Calculated properties

CuCo2CrO4 in No. 12, ε_biax = -0.5% in the (001) plane by PET-OMat-S (machine-learned potential) → E_strain 0.586 meV/atom, avg. in-plane stress (+ = tension) -1.613 GPa
ordered In0.5Al0.25Ga0.25S0.25Se0.75 in No. 156, -1.6% strain applied along the [1-100] axis by PET-MAD-S 1.6+D3(BJ) (machine-learned potential) → E_strain 1.561 meV/atom, axial stress under uniaxial loading (tensile positive) -1.205 GPa